Simulation summary

According to optB88-vdW//rev-vdW-DF2, the (101) surface of Rh2Si [Pnma] (outer planes as cut: Rh/Rh/Rh/Si at depths of 0.0/0.2/0.4/0.7 Å, number 1 by rising energy of 2 such terminations, which differ deeper down, axes: 5.5 × 3.9 × 7.4 Å) (remark: not checked against measurements) has a surface energy γ (at mid-range chemical potentials) of 2.52 J/m².
According to HSE06 ΔSCF on r2SCAN+rVV10 geometries, a Cl atom (bonded to Al; accepting an H bond from O; one of 3 alike) of intact adsorbed AlCl3 on amorphous SiO2 bearing 4.1 OH groups per square nanometer (coverage 0.69 per nm²) (remark: its lab check passed, but had no case like this; one small patch, and a learned potential made the glass; the surface is metastable, as it has a lower form) has a Cl 2p3/2 BE (vs. E_vac of the adsorbate-free surface, one-point calibration to experiment) of 205.11 eV.
According to scalar-relativistic r2SCAN, a pair of neutral Mg and Al atoms in vacuum (lowest electronic state found) has an energy of the next electron configuration found above the lowest at 2.2 Å separation of 0.27 eV, an energy of the next electron configuration found above the lowest at 2.4 Å separation of 0.63 eV and an energy of the next electron configuration found above the lowest at 2.6 Å separation of 0.68 eV.
According to HSE06 hybrid DFT, interstitial As in zinc-blende AlP [F-43m] has a r_min(As–P), charge state q = +1 of 2.27 Å, a r_min(As–P), charge state q = 0 of 2.27 Å and a r_min(As–Al), charge state q = -1 of 2.28 Å.
At the r2SCAN+rVV10 level, a surface Ir atom (bonded to 9 Ir, and to Ti of the adsorbate; 0.1 Å above the adsorbate-free surface's top heavy atom) beside intact adsorbed TiCl4 on bare Ir(111) (coverage 0.98 per nm²) shows a shortest Ir–Ir bond length of 2.66 Å, a maximum Ir–Ir bond length of 2.83 Å and an Ir–Ti(ads) bond length of 2.37 Å.
According to LDA on r2SCAN+rVV10 geometries, a vacuum-separated ZrO2 (100) slab containing 7 cation layers and constructed from the monoclinic structure (space group P21/c) (bare) (remark: not checked against measurements) has a surface energy γ (mean of both faces) of 2.09 J/m², a ΔE_tot w.r.t. the bulk P21/c phase of 515.9 meV per cation and a magnitude of the vacuum-level step across the film of 0.25 eV.
According to HSE06 on r2SCAN geometries, an H atom (neighbours Zn at 1.60 Å (which has 3 O), Zn at 1.86 Å (4 O); nearest O at 2.54 and 2.59 Å) at an O vacancy holding one H (charge 0; as H on metal; the missing O was bonded to 4 Zn; nearest metals Zn at 1.9 Å, Zn at 1.9 Å, Zn at 1.9 Å, Zn at 2.7 Å and Zn at 2.9 Å) in gallium zinc oxide (amorphous, 1 Ga per 5 Zn) (remark: not checked against measurements; a learned potential made the glass; it may ionize in a larger cell; this form is never the stable one in HSE06) has a ¹H isotropic hyperfine coupling constant of 78.9 MHz, a ¹H A-tensor principal value (smallest by absolute value) of 73.9 MHz, a second-strongest principal hyperfine coupling to the hydrogen-1 nucleus of 74.4 MHz and a principal ¹H hyperfine coupling constant of greatest magnitude of 88.3 MHz.
At the PBEsol ΔSCF on r2SCAN+rVV10 geometries level, a C atom (in C6H16NSi; bonded to H, 2 C and N; one of 2 alike) of reacted SiH3(NiPr2) (split into C6H16NSi (on Si) and H (on Si)) on pristine p(2×2)-reconstructed Si(100) with buckled dimers (coverage 0.85 per nm²) (remark: its lab check passed, but had no case like this; other products may be lower) shows a C 1s BE (vs. E_vac of the adsorbate-free surface, one-point calibration to experiment) of 291.28 eV.
At the PBE0-D3(BJ)/SMD//B3LYP-D4 level, the aqueous cleavage of the Si-N bond of Si(OH)3-NH2 (a cluster model of silicon nitride) by water (helped by H2PO4⁻) (3 further explicit waters, etchant at 1 mol/L, associative path) (remark: this method missed its lab check; ωB97M-V's Si-N barriers are far below those from measured etch rates) shows a Δ‡G at 25 °C (greatest increase from the reactants or any preceding local minimum) of 16.7 kJ mol⁻¹ and a lg(k/s⁻¹) per bond from Eyring theory at 25 °C and c(etchant) = 1 mol/L of 9.9.
According to RPBE on rescaled r2SCAN geometries, an oxygen interstitial defect in hexagonal TaN [P-62m] (most stable site, O next to 4 Ta and 6 N, O taken from H2O with release of H2) (remark: not checked against measurements) has a solution energy without ZPE correction of 0.71 eV and a ΔE_sol (with r2SCAN ZPE correction) of 0.54 eV.
According to PW6B95-D3(BJ)//ωB97X-D3(BJ), the gas-phase reaction MoO2Br2 + HOSiH2OSiH2OH → MoO2(OSiH2OSiH2OH)Br + HBr (second reactant: a molecular model of a pair of neighbouring silanols; surface modeled: silica) (remark: not checked against measurements; a proton relay through the neighboring OH wasn't searched, and can be far lower; another of the model's groups binds in the highest saddle, which may lie too low) has a ΔH‡(298 K) relative to separated reactants on the singlet surface of 2.4 kJ mol⁻¹.
According to harmonic transition-state theory on optB88-vdW//rev-vdW-DF2, the decomposition of MoO2Cl2* to MoO2Cl* + Cl* over silicon-terminated tetragonal MoSi2(112) with preadsorbed oxygen (7.3 atoms/nm²) (1.24 nm² cell) (remark: the same calculation in rev-vdW-DF2 missed its lab check on clean surfaces' barriers; the layer has a lower arrangement that the search missed; the surface itself rearranges; may include a further rebuilding of the surface; may be too fast, as any rise to the separated fragments isn't counted) has a log10 of the unblocked reaction probability per gas-surface encounter at 300 °C (no blocking by the layer) of 0.0.
According to HSE06 on r2SCAN geometries, an O atom (bonded to 3 Ga; 2.68 Å from the defect) at interstitial H (charge -1; as H on metal; nearest metals Ga at 1.6 Å, In at 2.3 Å, Zn at 2.7 Å, Ga at 3.0 Å and Ga at 3.0 Å) in low-density amorphous InGaZnO4 (4.75 g/cm³) (remark: such values missed their lab check; a learned potential made the glass; usually not the lowest form at this charge; includes a lasting rearrangement of the glass) has a ¹⁷O QCC (C_Q) of 3.17 MHz.
At the (RPA+rSE)@PBEsol//r2SCAN+rVV10 level, the reaction HF(g) → HF(surface, split or whole) on HF/GaAs(110) (2.2 molecules nm⁻² adsorbed on the clean surface) (1.35 nm² cell) (remark: r2SCAN+rVV10 missed its lab check on metals) shows an integral reaction energy at this coverage, averaged from zero coverage of -1.15 eV.
According to PBE0-D3(BJ)//ωB97X-D3(BJ), the gas-phase dissociation phenol → C6H5O (SMILES Oc1[c]cccc1) + H (remark: not checked against measurements) has a bond dissociation energy at 0 K of 4.65 eV.
At the HSE06 hybrid DFT level, a vacancy of Ge next to a vacancy of Si in zinc-blende SiGe [F-43m] (an ordered alloy, charge -1, spin 1/2, about C1 symmetry, nucleus: Si with 3 Ge at 2.40 to 2.51 Å, 5.75 Å from the atom with the most spin) (remark: the ground state is unsure; sensitive to the k-mesh) shows a net unpaired spin inside the atomic Voronoi polyhedron of -0.044 electrons, a spin-up minus spin-down s occupation in the atom's PAW sphere of -0.008 electrons, an atomic p spin population ρp (PAW sphere) of -0.016 electrons and a Nd↑ − Nd↓ in the atom's PAW sphere of 0.001 electrons.